Task: estimate the PBEsol result for carbon on the nitrogen site in N2TaW in #187 (sublattice concentration 1/18).
Answer: energy of substitution 0.1 eV

Q: What does PET-MAD-S 1.6 (machine-learned potential) give for lead on the titanium site (site 2 of 2) in ordered Hf0.25Ti0.75N in #166 (sublattice concentration 1/12)?
A: The energy of substitution is 8.6 eV.

Q: What does PET-OMat-S (machine-learned potential) give for a tungsten substitutional in body-centered cubic niobium (sublattice concentration 1/32)?
A: The energy of substitution is 0.0 eV.

Task: estimate the PBE+D3(BJ) result for bismuth on the tellurium site (site 1 of 4) in GeTe4Zr in #36 (sublattice concentration 1/24) (remark: doubtful).
Answer: energy of substitution 0.7 eV

Task: estimate the PET-OMat-S+D3(BJ) (machine-learned potential) result for tin on the aluminum site in AlScSe3 in #156 (sublattice concentration 1/7).
Answer: energy of substitution 1.7 eV

Q: What does PET-OMat-S+D3(BJ) (machine-learned potential) give for bromine on the tellurium site in ordered GaTe0.25Se0.25S0.5 in #156 (sublattice concentration 1/4)?
A: The energy of substitution is -0.7 eV.

Task: estimate the r2SCAN result for bromine on the tellurium site in Cd3Se2Te in #164 (sublattice concentration 1/4).
Answer: energy of substitution -1.5 eV

Q: What does PBE+D3(BJ) give for Al substituting for Zn (site 2 of 3) in CdZn3O4 in R3m (1 in 12)?
A: The energy of substitution is -2.9 eV.